Relaxed structures from a DFT study of O on C's site at the quadruple Shockley stacking fault (4,4) on (0001) in SiC (P63mc); 4H polytype

They can include metastable forms, forms that only their symmetry keeps from distorting, and reference structures, such as a clean host or a free molecule. Many lattices were held, and may come from another functional. Learned potentials proposed many of the starting structures, and made any amorphous part.

A periodic cell with the fault and a point defect at one site (143 C, 1 O and 144 Si atoms), relaxed in r2SCAN:
288
Lattice="9.2277 -5.3276 0 0 10.6552 0 0 0 30.1986" pbc="T T T"
C 4.612 -2.662 1.902
C 7.698 -2.696 1.907
C 3.043 0.01 1.907
C 6.152 0.001 1.897
C 1.53 2.631 1.906
C 4.617 2.666 1.902
C 7.714 2.688 1.907
C 0 5.325 1.902
C 3.076 5.328 1.897
C 6.185 5.337 1.906
C 1.514 8.016 1.907
O 0 0.001 2.203
Si 6.145 -3.547 2.535
Si 4.609 -0.888 2.525
Si 7.693 -0.892 2.525
Si 3.084 1.781 2.535
Si 6.154 1.781 2.525
Si 1.535 4.436 2.525
Si 4.619 4.44 2.525
Si 0 7.095 2.535
Si 3.074 7.109 2.525
Si 1.572 -0.907 2.569
Si 0 1.815 2.569
Si 7.656 4.421 2.569
C 6.149 -3.55 4.421
C 1.536 -0.886 4.426
C 4.613 -0.886 4.415
C 7.689 -0.89 4.415
C 0 1.774 4.426
C 3.079 1.778 4.421
C 6.154 1.777 4.415
C 1.539 4.438 4.415
C 4.616 4.442 4.415
C 7.692 4.441 4.427
C 0 7.101 4.421
C 3.074 7.104 4.415
Si 7.682 -4.434 5.062
Si 3.084 -1.78 5.056
Si 6.151 -1.774 5.051
Si 1.547 0.893 5.062
Si 4.617 0.889 5.051
Si 7.689 0.886 5.051
Si 6.145 3.548 5.056
Si 0 3.561 5.056
Si 3.078 3.554 5.051
Si 1.539 6.214 5.051
Si 4.612 6.216 5.051
Si 0 8.87 5.062
C 7.69 -4.439 6.945
C 3.076 -1.776 6.942
C 6.152 -1.775 6.941
C 1.539 0.888 6.945
C 4.615 0.888 6.941
C 7.69 0.887 6.941
C 0 3.552 6.942
C 3.077 3.553 6.941
C 6.152 3.552 6.942
C 1.539 6.215 6.941
C 4.613 6.216 6.941
C 0 8.879 6.945
Si 6.15 -3.55 7.57
Si 1.539 -0.888 7.572
Si 4.615 -0.887 7.57
Si 7.689 -0.887 7.57
Si 0 1.777 7.572
Si 3.079 1.777 7.57
Si 6.153 1.775 7.57
Si 1.539 4.44 7.57
Si 4.613 4.441 7.57
Si 7.689 4.44 7.572
Si 0 7.101 7.57
Si 3.076 7.103 7.57
C 6.152 -3.552 9.452
C 1.539 -0.888 9.452
C 4.614 -0.888 9.452
C 7.69 -0.888 9.452
C 0 1.776 9.452
C 3.076 1.776 9.451
C 6.152 1.776 9.451
C 1.538 4.44 9.451
C 4.614 4.44 9.451
C 7.69 4.44 9.452
C 0 7.103 9.451
C 3.076 7.104 9.451
Si 4.614 -2.664 10.081
Si 7.69 -2.664 10.082
Si 0 0 10.082
Si 3.077 0 10.082
Si 6.152 0 10.081
Si 1.539 2.664 10.082
Si 4.614 2.664 10.081
Si 7.69 2.663 10.082
Si 0 5.328 10.081
Si 3.076 5.328 10.081
Si 6.152 5.328 10.082
Si 1.538 7.991 10.082
C 4.614 -2.664 11.964
C 7.69 -2.664 11.964
C 0 0 11.964
C 3.076 0 11.964
C 6.152 0 11.964
C 1.538 2.664 11.964
C 4.614 2.664 11.964
C 7.69 2.664 11.964
C 0 5.328 11.964
C 3.076 5.328 11.964
C 6.152 5.328 11.964
C 1.538 7.991 11.964
Si 7.69 -4.44 12.593
Si 3.076 -1.776 12.593
Si 6.152 -1.776 12.593
Si 1.538 0.888 12.593
Si 4.614 0.888 12.593
Si 7.69 0.888 12.593
Si 0 3.552 12.593
Si 3.076 3.552 12.593
Si 6.152 3.552 12.593
Si 1.538 6.215 12.593
Si 4.614 6.216 12.593
Si 0 8.879 12.593
C 7.69 -4.44 14.474
C 3.076 -1.776 14.474
C 6.152 -1.776 14.474
C 1.538 0.888 14.474
C 4.614 0.888 14.474
C 7.69 0.888 14.474
C 0 3.552 14.474
C 3.076 3.552 14.474
C 6.152 3.552 14.474
C 1.538 6.215 14.474
C 4.614 6.215 14.474
C 0 8.879 14.474
Si 6.152 -3.552 15.108
Si 1.538 -0.888 15.108
Si 4.614 -0.888 15.108
Si 7.69 -0.888 15.108
Si 0 1.776 15.108
Si 3.076 1.776 15.108
Si 6.152 1.776 15.108
Si 1.538 4.44 15.108
Si 4.614 4.44 15.108
Si 7.69 4.44 15.108
Si 0 7.103 15.108
Si 3.076 7.104 15.108
C 6.152 -3.552 16.996
C 1.538 -0.888 16.995
C 4.614 -0.888 16.996
C 7.69 -0.888 16.995
C 0 1.776 16.995
C 3.076 1.776 16.996
C 6.152 1.776 16.996
C 1.538 4.44 16.996
C 4.614 4.44 16.996
C 7.69 4.44 16.995
C 0 7.104 16.996
C 3.076 7.104 16.996
Si 7.69 -4.44 17.624
Si 3.076 -1.776 17.623
Si 6.152 -1.776 17.624
Si 1.538 0.888 17.624
Si 4.614 0.888 17.624
Si 7.69 0.888 17.624
Si 0 3.551 17.623
Si 3.077 3.552 17.624
Si 6.152 3.552 17.623
Si 1.538 6.215 17.624
Si 4.614 6.216 17.624
Si 0 8.879 17.624
C 7.69 -4.439 19.505
C 3.075 -1.775 19.504
C 6.152 -1.776 19.505
C 1.539 0.888 19.505
C 4.615 0.888 19.505
C 7.69 0.888 19.505
C 0 3.551 19.504
C 3.077 3.552 19.505
C 6.153 3.552 19.504
C 1.538 6.215 19.505
C 4.614 6.216 19.505
C 0 8.879 19.505
Si 4.613 -2.663 20.134
Si 7.69 -2.664 20.135
Si 0 0 20.135
Si 3.077 0 20.135
Si 6.152 0 20.135
Si 1.539 2.664 20.135
Si 4.616 2.665 20.134
Si 7.69 2.664 20.135
Si 0 5.326 20.134
Si 3.076 5.328 20.135
Si 6.152 5.328 20.135
Si 1.538 7.991 20.134
C 4.611 -2.662 22.015
C 7.689 -2.663 22.016
C 0.001 0 22.016
C 3.077 0.001 22.017
C 6.152 0 22.018
C 1.539 2.664 22.017
C 4.618 2.666 22.015
C 7.691 2.663 22.016
C 0.001 5.324 22.015
C 3.076 5.328 22.018
C 6.152 5.329 22.016
C 1.538 7.991 22.016
Si 6.148 -3.549 22.642
Si 1.539 -0.888 22.646
Si 4.614 -0.887 22.647
Si 7.69 -0.889 22.647
Si 0 1.777 22.646
Si 3.08 1.778 22.642
Si 6.154 1.776 22.647
Si 1.539 4.439 22.647
Si 4.615 4.441 22.647
Si 7.69 4.44 22.646
Si 0 7.099 22.641
Si 3.075 7.104 22.647
C 6.146 -3.548 24.52
C 1.539 -0.888 24.527
C 4.614 -0.886 24.531
C 7.689 -0.889 24.531
C 0 1.777 24.527
C 3.083 1.78 24.52
C 6.154 1.776 24.531
C 1.54 4.439 24.531
C 4.615 4.442 24.531
C 7.689 4.44 24.527
C 0 7.096 24.52
C 3.074 7.103 24.531
Si 7.682 -4.435 25.153
Si 3.077 -1.776 25.168
Si 6.15 -1.776 25.163
Si 1.546 0.893 25.153
Si 4.615 0.89 25.163
Si 7.691 0.886 25.163
Si 0 3.552 25.168
Si 3.078 3.552 25.163
Si 6.152 3.552 25.168
Si 1.537 6.214 25.163
Si 4.613 6.218 25.163
Si 0 8.87 25.153
C 7.661 -4.422 27.026
C 1.568 0.906 27.026
C 0.001 8.846 27.026
C 3.07 -1.772 27.051
C 6.148 -1.772 27.061
C 4.619 0.891 27.061
C 7.689 0.883 27.061
C 0 3.545 27.051
C 3.081 3.555 27.061
C 6.159 3.556 27.051
C 1.539 6.211 27.061
C 4.61 6.218 27.061
Si 6.149 -3.549 27.669
Si 1.489 -0.859 27.678
Si 4.604 -0.887 27.674
Si 7.695 -0.897 27.674
Si 0 1.72 27.678
Si 3.08 1.779 27.669
Si 6.157 1.786 27.674
Si 1.533 4.431 27.674
Si 4.625 4.44 27.674
Si 7.74 4.469 27.678
Si 0 7.1 27.669
Si 3.071 7.113 27.674
Si 0 0.001 29.537
C 6.156 -3.553 29.576
C 1.601 -0.923 29.577
C 4.618 -0.887 29.576
C 7.688 -0.884 29.576
C 0 1.849 29.577
C 3.072 1.774 29.576
C 6.151 1.774 29.576
C 1.54 4.443 29.576
C 4.611 4.44 29.576
C 7.628 4.404 29.578
C 0 7.109 29.576
C 3.078 7.101 29.576
Si 4.613 -2.663 30.192
Si 7.695 -2.658 30.194
Si 3.078 -0.006 30.194
Si 6.152 0.001 30.185
Si 1.533 2.669 30.194
Si 4.615 2.665 30.192
Si 7.684 2.667 30.195
Si 0 5.327 30.192
Si 3.076 5.328 30.185
Si 6.151 5.322 30.194
Si 1.545 7.994 30.194

A periodic cell with the fault and a point defect at one site (143 C, 1 O and 144 Si atoms), relaxed in r2SCAN:
288
Lattice="9.2277 -5.3276 0 0 10.6552 0 0 0 30.1986" pbc="T T T"
Si 4.62 -2.657 0.01
Si 7.688 -2.658 0.001
Si 3.099 0.011 0.003
Si 6.16 0.008 0.023
Si 1.559 2.678 0.003
Si 4.618 2.667 0.006
Si 7.706 2.659 0.014
Si 0.009 5.33 0.01
Si 3.086 5.331 0.023
Si 6.155 5.345 0.014
Si 1.542 7.987 0.001
O 0.263 0.151 1.775
C 4.614 -2.66 1.9
C 7.705 -2.693 1.89
C 3.088 0.005 1.895
C 6.152 -0.004 1.907
C 4.585 2.647 1.877
C 7.715 2.61 1.87
C 1.549 2.672 1.895
C 0.003 5.326 1.9
C 3.073 5.329 1.907
C 6.118 5.376 1.87
C 1.52 8.019 1.89
Si 1.609 -0.899 2.526
Si 4.629 -0.89 2.53
Si 7.69 -0.883 2.529
Si 0.027 1.843 2.526
Si 3.083 1.78 2.53
Si 9.224 1.773 2.53
Si 1.544 4.454 2.53
Si 3.08 7.101 2.529
Si 6.148 7.102 2.53
Si 6.138 1.826 2.566
Si 4.651 4.402 2.566
Si 7.146 4.126 2.763
C 1.517 -0.877 4.379
C 4.603 -0.898 4.411
C 7.684 -0.901 4.409
C 6.14 1.729 4.444
C 0 1.751 4.379
C 3.072 1.773 4.414
C 9.219 1.774 4.412
C 1.524 4.435 4.411
C 4.568 4.452 4.444
C 3.062 7.105 4.409
C 6.146 7.095 4.412
C 7.71 4.451 4.487
Si 6.144 -1.782 5.045
Si 9.219 -1.781 5.03
Si 1.537 0.887 5.043
Si 6.126 3.537 4.99
Si 9.221 3.551 5.049
Si 1.529 6.211 5.045
Si 7.686 6.209 5.049
Si 3.068 8.874 5.03
Si 4.609 0.872 5.057
Si 7.677 0.874 5.053
Si 3.06 3.555 5.057
Si 4.596 6.211 5.053
C 6.141 -1.78 6.936
C 9.217 -1.789 6.925
C 1.525 0.88 6.931
C 4.597 0.879 6.945
C 7.685 0.88 6.942
C 3.06 3.541 6.945
C 6.131 3.539 6.93
C 9.223 3.543 6.938
C 1.53 6.207 6.936
C 4.605 6.214 6.942
C 7.68 6.215 6.938
C 3.06 8.876 6.925
Si 7.669 4.427 7.549
Si 9.216 -3.56 7.562
Si 4.601 -0.894 7.56
Si 7.681 -0.895 7.559
Si 3.064 1.768 7.566
Si 6.14 1.776 7.559
Si 9.22 1.768 7.564
Si 1.527 4.431 7.56
Si 4.608 4.428 7.559
Si 3.066 7.098 7.56
Si 6.142 7.1 7.564
Si 1.526 9.76 7.562
C 9.22 -3.557 9.448
C 4.604 -0.896 9.448
C 7.682 -0.895 9.448
C 6.143 1.768 9.45
C 1.527 4.434 9.448
C 4.603 4.435 9.45
C 7.681 4.434 9.443
C 3.066 7.1 9.448
C 1.53 9.762 9.448
C 3.066 1.769 9.452
C 9.22 1.77 9.451
C 6.144 7.099 9.451
Si 7.682 -2.67 10.076
Si 3.068 -0.006 10.076
Si 6.143 -0.006 10.073
Si 9.219 -0.005 10.076
Si 1.529 2.659 10.076
Si 4.606 2.659 10.074
Si 7.68 2.659 10.073
Si 3.067 5.322 10.073
Si 6.143 5.321 10.073
Si 9.218 5.321 10.072
Si 1.53 7.986 10.076
Si 4.606 7.985 10.076
C 7.684 -2.668 11.964
C 3.07 -0.005 11.964
C 6.145 -0.005 11.963
C 9.221 -0.004 11.964
C 1.531 2.66 11.964
C 4.607 2.66 11.964
C 7.683 2.66 11.963
C 3.068 5.324 11.963
C 6.146 5.323 11.963
C 9.221 5.323 11.962
C 1.532 7.988 11.964
C 4.607 7.987 11.964
Si 6.146 -1.78 12.589
Si 9.222 -1.78 12.589
Si 1.532 0.884 12.588
Si 4.608 0.884 12.588
Si 7.683 0.884 12.588
Si 3.07 3.548 12.588
Si 6.146 3.548 12.588
Si 9.221 3.548 12.588
Si 1.532 6.212 12.589
Si 4.608 6.211 12.588
Si 7.684 6.211 12.588
Si 3.07 8.875 12.589
C 6.148 -1.778 14.477
C 9.224 -1.778 14.477
C 1.534 0.886 14.476
C 4.61 0.885 14.477
C 7.685 0.886 14.476
C 3.072 3.55 14.477
C 6.148 3.549 14.476
C 9.224 3.549 14.477
C 1.534 6.213 14.477
C 4.61 6.213 14.476
C 7.686 6.213 14.477
C 3.072 8.877 14.477
Si 9.224 -3.554 15.107
Si 4.61 -0.89 15.107
Si 7.686 -0.89 15.107
Si 3.072 1.774 15.106
Si 6.148 1.774 15.107
Si 9.224 1.774 15.106
Si 1.534 4.438 15.107
Si 4.61 4.437 15.107
Si 7.686 4.437 15.107
Si 3.072 7.101 15.107
Si 6.148 7.101 15.106
Si 1.534 9.765 15.107
C 9.226 -3.552 17
C 4.612 -0.888 17
C 7.688 -0.888 17.001
C 3.074 1.775 17
C 6.15 1.775 17
C 9.226 1.775 17
C 1.536 4.439 17
C 4.612 4.439 17.001
C 7.688 4.439 17
C 3.074 7.103 17
C 6.15 7.103 17
C 1.536 9.767 17
Si 6.15 -1.776 17.624
Si 9.226 -1.776 17.624
Si 1.536 0.887 17.624
Si 4.612 0.888 17.624
Si 7.688 0.888 17.624
Si 3.075 3.551 17.624
Si 6.15 3.551 17.624
Si 9.226 3.552 17.624
Si 1.537 6.215 17.624
Si 4.613 6.215 17.624
Si 7.689 6.215 17.624
Si 3.075 8.879 17.624
C 7.69 -4.438 19.512
C 3.077 -1.775 19.512
C 6.153 -1.774 19.513
C 1.539 0.889 19.512
C 4.615 0.889 19.512
C 7.691 0.889 19.512
C 0.001 3.553 19.512
C 3.077 3.553 19.512
C 6.153 3.553 19.513
C 1.539 6.217 19.512
C 4.615 6.217 19.512
C 0.001 8.88 19.512
Si 4.615 -2.662 20.138
Si 7.691 -2.662 20.138
Si 0.001 0.001 20.138
Si 3.077 0.001 20.138
Si 6.153 0.002 20.138
Si 1.539 2.665 20.138
Si 4.615 2.665 20.138
Si 7.691 2.665 20.138
Si 0.001 5.329 20.138
Si 3.078 5.329 20.138
Si 6.153 5.329 20.138
Si 1.539 7.993 20.138
C 4.617 -2.661 22.026
C 7.693 -2.661 22.027
C 0.003 0.003 22.027
C 3.079 0.003 22.026
C 6.155 0.003 22.028
C 1.541 2.666 22.026
C 4.617 2.667 22.027
C 7.693 2.667 22.027
C 0.003 5.331 22.026
C 3.08 5.33 22.028
C 6.155 5.33 22.027
C 1.541 7.994 22.027
Si 6.156 -3.549 22.652
Si 1.541 -0.885 22.651
Si 4.617 -0.885 22.651
Si 7.694 -0.885 22.651
Si 0.003 1.779 22.651
Si 3.079 1.779 22.651
Si 6.156 1.78 22.653
Si 1.541 4.442 22.651
Si 4.619 4.442 22.653
Si 7.693 4.443 22.652
Si 0.004 7.107 22.652
Si 3.08 7.107 22.651
C 6.158 -3.548 24.541
C 1.543 -0.884 24.54
C 4.619 -0.884 24.539
C 7.696 -0.884 24.539
C 0.005 1.78 24.54
C 3.081 1.78 24.539
C 6.158 1.782 24.542
C 1.544 4.443 24.539
C 4.621 4.443 24.542
C 7.696 4.444 24.542
C 0.006 7.108 24.541
C 3.082 7.108 24.539
Si 7.696 -4.436 25.171
Si 3.082 -1.771 25.17
Si 6.158 -1.771 25.168
Si 1.543 0.892 25.167
Si 4.62 0.893 25.169
Si 7.695 0.892 25.17
Si 0.006 3.556 25.17
Si 3.083 3.556 25.169
Si 6.161 3.558 25.176
Si 1.545 6.219 25.168
Si 4.619 6.22 25.17
Si 0.006 8.884 25.171
C 7.698 -4.434 27.068
C 3.083 -1.77 27.066
C 6.159 -1.769 27.06
C 1.544 0.892 27.061
C 4.622 0.894 27.061
C 7.697 0.892 27.062
C 0.008 3.556 27.066
C 3.085 3.557 27.061
C 6.166 3.561 27.076
C 1.547 6.219 27.059
C 4.62 6.221 27.062
C 0.008 8.884 27.068
Si 6.155 -3.543 27.683
Si 1.547 -0.882 27.681
Si 4.623 -0.881 27.687
Si 7.695 -0.882 27.689
Si 0.008 1.781 27.682
Si 3.084 1.781 27.68
Si 6.161 1.78 27.692
Si 1.548 4.445 27.687
Si 4.621 4.446 27.692
Si 7.706 4.45 27.7
Si 0.009 7.103 27.683
Si 3.083 7.107 27.689
C 6.157 -3.542 29.563
C 1.55 -0.881 29.585
C 4.625 -0.881 29.571
C 7.697 -0.884 29.575
C 0.012 1.783 29.585
C 3.082 1.78 29.561
C 6.163 1.784 29.573
C 1.549 4.446 29.571
C 4.626 4.446 29.573
C 7.721 4.458 29.622
C 0.01 7.103 29.563
C 3.083 7.109 29.575
Si 0.038 0.022 30.163

A periodic cell with the fault and a point defect at one site (143 C, 1 O and 144 Si atoms), relaxed in r2SCAN:
288
Lattice="9.2277 -5.3276 0 0 10.6552 0 0 0 30.1986" pbc="T T T"
Si 4.629 -2.673 0.005
Si 7.694 -2.676 0.015
Si 6.179 0.001 0.011
Si 1.533 2.633 0.035
Si 4.626 2.657 0.013
Si 7.713 2.682 0.035
Si 0.011 5.32 0.014
Si 3.089 5.302 0.011
Si 6.164 5.329 0.013
O 0.453 10.364 1.5
C 4.593 -2.652 1.898
C 7.621 -2.609 1.896
C 3.127 -0.004 1.876
C 6.167 0.048 1.903
C 9.213 0.017 1.904
C 1.444 2.581 1.931
C 4.592 2.667 1.904
C 7.714 2.786 1.931
C 3.044 5.289 1.903
C 6.076 5.359 1.895
C 1.57 7.943 1.877
Si 1.667 9.689 2.449
Si 6.114 -3.529 2.525
Si 4.644 -0.871 2.521
Si 7.678 -0.856 2.531
Si 3.044 1.765 2.527
Si 6.161 1.836 2.534
Si 9.221 1.807 2.527
Si 1.491 4.401 2.534
Si 4.584 4.433 2.531
Si 3.077 7.066 2.522
Si 9.013 -3.609 2.637
Si 7.643 4.656 2.631
C 1.495 -0.863 4.334
C 6.135 -3.541 4.419
C 4.602 -0.876 4.407
C 7.673 -0.87 4.421
C 3.056 1.781 4.412
C 6.136 1.794 4.419
C 9.215 1.791 4.412
C 1.516 4.446 4.419
C 4.592 4.447 4.42
C 3.061 7.108 4.407
C 9.196 -3.518 4.493
C 7.649 4.454 4.488
Si 3.054 -1.763 5.017
Si 1.512 0.906 5.038
Si 4.598 0.9 5.042
Si 7.673 0.905 5.048
Si 3.054 3.559 5.048
Si 9.201 3.566 5.038
Si 1.521 6.224 5.042
Si 7.665 -4.424 5.092
Si 6.137 -1.764 5.05
Si 9.208 -1.75 5.072
Si 6.123 3.558 5.07
Si 4.597 6.224 5.051
C 3.052 -1.761 6.917
C 6.134 -1.764 6.943
C 1.519 0.894 6.934
C 4.597 0.899 6.936
C 7.672 0.904 6.941
C 3.055 3.561 6.941
C 9.214 3.567 6.933
C 1.521 6.227 6.936
C 4.596 6.226 6.943
C 7.664 -4.423 6.972
C 9.208 -1.753 6.96
C 6.125 3.56 6.958
Si 6.13 -3.538 7.577
Si 9.21 -3.537 7.57
Si 1.52 -0.876 7.562
Si 4.594 -0.876 7.557
Si 7.671 -0.872 7.573
Si 3.058 1.784 7.561
Si 6.132 1.786 7.57
Si 9.213 1.789 7.562
Si 4.592 4.45 7.572
Si 7.67 4.45 7.57
Si 1.521 4.454 7.571
Si 3.057 7.117 7.557
C 1.524 -0.879 9.449
C 4.596 -0.879 9.447
C 3.061 1.785 9.45
C 9.214 1.786 9.45
C 3.061 7.116 9.447
C 6.135 -3.54 9.46
C 9.216 -3.542 9.456
C 7.673 -0.877 9.457
C 6.137 1.783 9.456
C 7.676 4.446 9.456
C 1.526 4.451 9.456
C 4.597 4.451 9.457
Si 9.215 -5.319 10.079
Si 4.598 -2.653 10.08
Si 7.676 -2.654 10.081
Si 3.062 0.009 10.077
Si 6.135 0.008 10.08
Si 9.214 0.01 10.079
Si 1.526 2.674 10.08
Si 4.6 2.673 10.079
Si 7.676 2.671 10.08
Si 3.062 5.34 10.08
Si 6.138 5.336 10.081
Si 1.524 8.001 10.077
C 9.219 -5.321 11.966
C 4.603 -2.656 11.967
C 7.681 -2.657 11.967
C 3.066 0.007 11.964
C 6.141 0.006 11.967
C 9.218 0.007 11.966
C 1.53 2.671 11.967
C 4.604 2.67 11.966
C 7.681 2.669 11.967
C 3.067 5.336 11.967
C 6.143 5.334 11.967
C 1.529 7.998 11.965
Si 7.682 -4.434 12.592
Si 3.067 -1.769 12.591
Si 6.143 -1.77 12.592
Si 9.22 -1.769 12.591
Si 1.53 0.894 12.591
Si 4.604 0.894 12.592
Si 7.681 0.893 12.592
Si 3.068 3.559 12.592
Si 6.143 3.557 12.591
Si 9.219 3.558 12.591
Si 1.529 6.223 12.591
Si 4.606 6.222 12.592
C 7.686 -4.436 14.478
C 3.071 -1.772 14.478
C 6.148 -1.772 14.478
C 9.224 -1.772 14.478
C 1.534 0.892 14.477
C 4.609 0.891 14.478
C 7.685 0.891 14.478
C 3.072 3.556 14.478
C 6.148 3.555 14.478
C 9.224 3.555 14.477
C 1.534 6.22 14.478
C 4.61 6.219 14.478
Si 6.149 -3.549 15.108
Si 9.224 -3.549 15.108
Si 1.534 -0.885 15.108
Si 4.61 -0.885 15.108
Si 7.686 -0.885 15.108
Si 3.072 1.779 15.108
Si 6.148 1.779 15.108
Si 9.224 1.779 15.108
Si 1.535 4.443 15.108
Si 4.611 4.443 15.108
Si 7.686 4.443 15.108
Si 3.072 7.107 15.108
C 6.153 -3.551 17
C 1.539 -0.888 17
C 4.615 -0.888 17
C 7.691 -0.888 17
C 0.001 1.776 17
C 3.077 1.776 17
C 6.153 1.776 17
C 1.539 4.44 17
C 4.615 4.44 17
C 7.691 4.44 17
C 0.001 7.104 17
C 3.077 7.104 17
Si 7.692 -4.44 17.624
Si 3.078 -1.776 17.624
Si 6.154 -1.776 17.624
Si 1.54 0.888 17.624
Si 4.616 0.888 17.624
Si 7.692 0.888 17.624
Si 0.002 3.552 17.624
Si 3.078 3.551 17.624
Si 6.154 3.552 17.624
Si 1.54 6.215 17.624
Si 4.616 6.215 17.624
Si 0.002 8.879 17.624
C 7.696 -4.442 19.51
C 3.082 -1.779 19.51
C 6.158 -1.778 19.51
C 1.544 0.885 19.51
C 4.621 0.885 19.51
C 7.697 0.885 19.51
C 0.007 3.549 19.51
C 3.082 3.548 19.51
C 6.158 3.549 19.51
C 1.545 6.213 19.51
C 4.62 6.212 19.51
C 0.006 8.877 19.51
Si 4.621 -2.667 20.136
Si 7.697 -2.667 20.136
Si 0.007 -0.003 20.136
Si 3.083 -0.003 20.136
Si 6.16 -0.003 20.136
Si 1.545 2.66 20.137
Si 4.621 2.66 20.136
Si 7.697 2.66 20.137
Si 0.008 5.324 20.136
Si 3.083 5.323 20.136
Si 6.159 5.324 20.136
Si 1.545 7.988 20.136
C 4.625 -2.67 22.022
C 7.701 -2.669 22.023
C 0.011 -0.006 22.023
C 3.088 -0.006 22.023
C 6.165 -0.005 22.022
C 1.549 2.658 22.024
C 4.626 2.657 22.023
C 7.701 2.658 22.024
C 0.012 5.321 22.023
C 3.087 5.319 22.022
C 6.163 5.321 22.023
C 1.549 7.985 22.023
Si 6.164 -3.558 22.648
Si 1.551 -0.895 22.647
Si 4.628 -0.893 22.646
Si 7.703 -0.894 22.649
Si 0.012 1.77 22.648
Si 3.089 1.77 22.649
Si 4.626 4.432 22.649
Si 7.701 4.433 22.648
Si 0.012 7.096 22.649
Si 3.088 7.094 22.646
Si 6.165 1.77 22.65
Si 1.55 4.432 22.65
C 6.168 -3.561 24.534
C 1.556 -0.898 24.533
C 4.635 -0.894 24.53
C 7.708 -0.897 24.537
C 0.015 1.767 24.534
C 3.093 1.768 24.535
C 6.168 1.768 24.538
C 1.553 4.43 24.538
C 4.63 4.429 24.537
C 7.705 4.431 24.534
C 0.016 7.093 24.535
C 3.092 7.089 24.53
Si 3.103 -1.791 25.15
Si 7.706 -4.449 25.164
Si 6.171 -1.785 25.164
Si 1.556 0.881 25.161
Si 4.631 0.88 25.169
Si 7.706 0.879 25.17
Si 0.017 3.541 25.17
Si 3.092 3.543 25.17
Si 6.17 3.542 25.169
Si 1.553 6.204 25.169
Si 4.632 6.204 25.164
Si 0.015 8.868 25.161
C 3.119 -1.801 27.03
C 7.708 -4.451 27.057
C 6.177 -1.788 27.055
C 1.56 0.875 27.051
C 4.634 0.88 27.065
C 7.708 0.877 27.063
C 0.02 3.536 27.066
C 3.094 3.542 27.063
C 6.175 3.542 27.065
C 1.555 6.201 27.065
C 4.637 6.199 27.055
C 0.022 8.866 27.051
Si 1.588 -0.917 27.628
Si 6.17 -3.562 27.682
Si 4.643 -0.901 27.677
Si 7.71 -0.9 27.688
Si 0.018 1.758 27.683
Si 3.093 1.767 27.687
Si 6.174 1.769 27.695
Si 1.555 4.423 27.696
Si 4.634 4.428 27.687
Si 7.713 4.432 27.681
Si 0.016 7.093 27.688
Si 3.102 7.084 27.676
C 1.62 -0.936 29.481
C 6.167 -3.561 29.567
C 4.651 -0.899 29.563
C 7.711 -0.901 29.572
C 0.013 1.737 29.587
C 3.087 1.768 29.576
C 6.177 1.779 29.585
C 1.547 4.415 29.586
C 4.636 4.427 29.571
C 7.727 4.446 29.583
C 0.012 7.097 29.576
C 3.104 7.075 29.562
Si 0.106 10.59 30.07
Si 3.118 -0.013 30.176
Si 1.571 7.96 30.177
